Computed values

| Crystal | Case | Functional | Remark | Hf 4f7/2 BE shift from the substrate signal [eV] |
|---|---|---|---|---|
| hydroxylated monoclinic HfO2(001), with 7.6 bridging OH per nm² | surface Hf atom (bonded to 6 O, and to S of the adsorbate; 1.1 Å below the adsorbate-free surface's top heavy atom) beside intact adsorbed H2S, coverage 0.95 per nm² | PBEsol ΔSCF on r2SCAN+rVV10 geometries | its lab check passed, but had no case like this; less sure for a transition metal in a compound | -0.01 |